Computed values

## In5Sb3S3 (Pmm2, orthorhombic)
r2SCAN+rVV10 results
magnetic moment: 0.0 μB per atom